Compound, Space group, Case, Method, Minimum Se–Zn interatomic distance in charge state 0 [Å], off-center displacement of Se (charge state 0) [Å]
GaInO4Zn, No. 160, "Se(O), Wyckoff 3a site, coordinated by 1 Ga and 3 Zn, mean neighbour distance 1.98 Å", r2SCAN, 2.31, 0.26